First-principles data

crystal, symmetry, method, density of states N(E) averaged over approximately E_F ± 0.4 eV [states/eV per atom], VRH shear modulus G [GPa], polycrystalline Young's modulus (Hill) [GPa], C11 [GPa], C12 [GPa], C13 [GPa]
Ca4MgAg, #123, PBEsol, 0.893, 13.30, 34.02, 42.90, 15.66, 19.79